At the strained cells' levels (r²SCAN, without spin-orbit coupling) level, kesterite Cu2ZnGeS4 shows a CBM deformation potential E_def of 6.3 eV.
According to r2SCAN, Hf9W4Fe (space group P63/mmc) has a B_0 of 145 GPa.